We ran r2SCAN+rVV10 on P4mm BaTiO3(110), distorted by relaxation, on monolayer WS2 (remark: this method missed its lab check) and found that its electronic permittivity of the film along the normal is 5.59. When P4/nmm LaOF(101) on P63/mmc Co(10-10) is calculated with r2SCAN+rVV10 (remark: this method missed its lab check), the electronic permittivity of the film along the normal is 3.42. We ran r2SCAN+rVV10 on cubic Ir(110) with a pyrochlore La2Zr2O7(110) overlayer (remark: this method missed its lab check) and found that its electronic permittivity of the film along the normal is 4.48. We ran r2SCAN+rVV10 on graphene with a cubic LaAlO3(110) (distorted by relaxation) overlayer (remark: this method missed its lab check) and found that its electronic permittivity of the film along the normal is 4.47. We ran r2SCAN+rVV10 on P4/nmm LaOF(001) on P-6m2 WC(10-10) (remark: this method missed its lab check) and found that its electronic permittivity of the film along the normal is 3.15. We ran r2SCAN+rVV10 on cubic Ir(111) with a tetragonal MgF2(101) overlayer (remark: this method missed its lab check) and found that its electronic permittivity of the film along the normal is 1.98. When MoTe2 monolayer with a cubic HfO2(111) overlayer is calculated with r2SCAN+rVV10 (remark: this method missed its lab check), the electronic permittivity of the film along the normal is 4.93. When fcc Pt(111) with a monoclinic HfZrO4(10-2) overlayer is calculated with r2SCAN+rVV10 (remark: this method missed its lab check), the electronic permittivity of the film along the normal is 4.85. When cubic TaC(100) with a tetragonal ZrO2(001) overlayer is calculated with r2SCAN+rVV10 (remark: this method missed its lab check), the electronic permittivity of the film along the normal is 4.75. When hexagonal WN(10-12) with a cubic MgAl2O4(100) overlayer is calculated with r2SCAN+rVV10 (remark: this method missed its lab check), the electronic permittivity of the film along the normal is 2.94. When bcc Mo(110) with a trigonal Si3N4(10-10) overlayer is calculated with r2SCAN+rVV10 (remark: this method missed its lab check), the electronic permittivity of the film along the normal is 4.07. When cubic Fe(100) with an orthorhombic PbZrO3(001) (distorted by relaxation) overlayer is calculated with r2SCAN+rVV10 (remark: this method missed its lab check), the electronic permittivity of the film along the normal is 5.73. We ran r2SCAN+rVV10 on α-W(100) with a SiO2(001) (I-42d) (distorted by relaxation) overlayer (remark: carriers leaked into the film; this method missed its lab check) and found that its electronic permittivity of the film along the normal is 2.25. We ran r2SCAN+rVV10 on rutile RuO2(100) with a cubic HfO2(110) (distorted by relaxation) overlayer (remark: this method missed its lab check) and found that its electronic permittivity of the film along the normal is 4.85. When hexagonal Ru(10-10) with a hexagonal AlN(10-10) overlayer is calculated with r2SCAN+rVV10 (remark: this method missed its lab check), the electronic permittivity of the film along the normal is 4.20. When α-Ta(100) with a trigonal SiO2(01-11) overlayer is calculated with r2SCAN+rVV10 (remark: carriers leaked into the film; this method missed its lab check), the electronic permittivity of the film along the normal is 2.46.